Simulation summary

[rigid-ion Morse (force field)] Zr3TiO8 (Pmmm, no. 47): volume = 10.8 Å³ per atom
[MACE-MPA-0 (machine-learned potential)] CaSrFeBiO6 (F-43m, no. 216), at 4 GPa: volume = 13.3 Å³ per atom
[DFT-r2SCAN] YAlN2 (P-6m2, no. 187): volume = 13.9 Å³ per atom
[GFN1-xTB (tight binding)] GaAl6PAs6 (Imm2, no. 44): volume = 21.9 Å³ per atom